DFT results

Within ωB97M-V//ωB97X-D3(BJ), the gas-phase dissociative ionization e⁻ + Ga(O)H → GaH + O⁺ + 2 e⁻ (remark: not checked against measurements) is found to have a thermochemical threshold energy at 0 K of 17.95 eV.
Within CCSD(T)//ωB97X-D3(BJ), the gas-phase dissociative ionization e⁻ + CoMe(CO)2 → CoMe(CO) + CO⁺ + 2 e⁻ (remark: not checked against measurements) is found to have a thermochemical threshold energy at 0 K of 14.87 eV.
the gas-phase dissociative electron attachment e⁻ + Ta(NtBu)Br → TaBr⁻ + NtBu was studied in PBE0-D3(BJ)//ωB97X-D3(BJ) (remark: not checked against measurements; a ground state's spin is unsure), where its thermochemical threshold energy at 0 K equals 4.67 eV.
the gas-phase dissociative ionization e⁻ + SiH2Me2 → SiH2Me⁺ + CH3 + 2 e⁻ was studied in B2GP-PLYP-D3(BJ)//ωB97X-D3(BJ) (remark: not checked against measurements), where its thermochemical threshold energy at 0 K equals 11.02 eV.
the gas-phase dissociative ionization e⁻ + CuCl(NMe3) → Cu(NMe3) + Cl⁺ + 2 e⁻ was studied in B2GP-PLYP-D3(BJ)//ωB97X-D3(BJ) (remark: not checked against measurements), where its thermochemical threshold energy at 0 K equals 17.92 eV.
dissociative electron capture by gaseous CH₃Cl to give CH₂Cl⁻ and atomic hydrogen was studied in r2SCAN-D4//ωB97X-D3(BJ) (remark: not checked against measurements), where its thermochemical threshold energy at 0 K equals 3.52 eV.
electron-impact ion-pair formation from gas-phase RhO(OH) giving Rh(OH)⁺ and O⁻ was studied in PBE0-D3(BJ)//ωB97X-D3(BJ) (remark: not checked against measurements; a ground state's spin is unsure), where its thermochemical threshold energy at 0 K equals 11.00 eV.
dissociative electron ionisation of an isolated TaCl₃(NH₂) molecule into TaCl₃⁺, neutral NH₂ and 2 outgoing electrons was studied in r2SCAN-D4//ωB97X-D3(BJ) (remark: not checked against measurements), where its thermochemical threshold energy at 0 K equals 11.46 eV.